Simulation summary

At the HSE06 on r²SCAN+rVV10 geometries level, a freestanding (010)-oriented HfO2 thin film 6 cation layers thick, cut from the ferroelectric orthorhombic Pca2_1 phase (polar axis c, with 2 × (O added as a peroxide) on each face per 26 Å² cell) (remark: not checked against measurements; the k-mesh can miss a band edge) shows an ionisation energy (face with the higher vacuum level) of 8.85 eV, an ionisation energy (face with the lower vacuum level) of 7.41 eV, an electron affinity (face with the higher vacuum level) of 4.60 eV, an electron affinity (face with the lower vacuum level) of 3.16 eV and a theoretical band gap (counting any surface states) of 4.25 eV.
At the r²SCAN+rVV10 level, an unsupported 5-cation-layer Hf0.5Zr0.5O2 (101) slab cleaved from the tetragonal P42/nmc phase (indexed on a 3.6 × 3.6 × 5.2 Å cell, Hf and Zr in alternate planes, with 5 H2O taken up on each face per 45 Å² cell) (remark: not checked against measurements; some molecules are loosely bound and turn easily; sensitive to the arrangement of H; the k-mesh can miss a band edge) shows an ionisation energy (face with the higher vacuum level) of 6.29 eV, an ionisation energy (face with the lower vacuum level) of 5.39 eV, an electron affinity (face with the higher vacuum level) of 1.50 eV, an electron affinity (face with the lower vacuum level) of 0.60 eV and a theoretical band gap (counting any surface states) of 4.79 eV.
At the HSE06 on r²SCAN+rVV10 geometries level, a freestanding (101)-oriented ZrO2 thin film 4 cation layers thick, cut from the ferroelectric orthorhombic Pca2_1 phase (polar axis c, 1×2 cell, with 1 × (O²⁻ added on the positive face and O²⁻ taken off on the negative face) per 74 Å² cell) (remark: not checked against measurements; it may have no barrier to the lower form; only metastable; the k-mesh can miss a band edge) shows an ionisation energy (polarization's positive face) of 6.82 eV, an ionisation energy (polarization's negative face) of 6.87 eV, an electron affinity (polarization's positive face) of 2.39 eV, an electron affinity (polarization's negative face) of 2.45 eV and a theoretical band gap (counting any surface states) of 4.42 eV.